Computed values

Q: What does MACE-MPA-0 (machine-learned potential) give for the (110) surface of TaReS2Te2 in Imm2 (15.3 Å film)?
A: The surface energy σ is 0.39 J/m2.

Q: What does PBEsol give for Ti on the Mo site (site 1 of 2) in hexagonal MoN in P63/mmc, no. 194 (under -0.8% of biaxial strain in the (0001) plane, 1 in 16)?
A: The substitution energy is -3.11 eV.

Task: estimate the PBE result for anti-NiAs-type NbN(10-10) (7.7 Å film).
Answer: surface energy σ 2.16 J/m2

Q: What does PBEsol give for a neutral Mg vacancy defect (site 2 of 3) in orthorhombic Mg5ZnO6 in Cmmm, no. 65 (24-atom cell) (remark: doubtful: the moment doesn't fit the electron count, so bands are partly filled on this k-mesh)?
A: The computed widest DOS gap near the Fermi level E_F is 3.191 eV and the computed E_gap (HOMO-LUMO) is 0.000 eV.

Q: What does PBEsol give for a neutral vanadium vacancy defect in hexagonal AlVC2 in P63mc, no. 186 (32-atom cell) (remark: doubtful)?
A: The total spin moment m_s of the cell is 0.182 μ_B and the max. atomic spin moment m_s is 0.021 μ_B.

Q: What does HSE06@PBE give for HfZrO4 in P21/m?
A: The computed min. direct gap is 6.327 eV.

Q: What does HSE06@PBE give for rhombohedral Ga5AlAs6 in R3, no. 146?
A: The computed widest DOS gap near the Fermi level E_F is 1.156 eV and the computed E_gap (HOMO-LUMO) is 1.156 eV.

Task: estimate the PBE result for a neutral O interstitial defect in trigonal Hg2SSe in P3m1, no. 156 (under -0.75% of biaxial strain in the (0001) plane, 36-atom cell, from the pure elements).
Answer: energy of formation -0.13 eV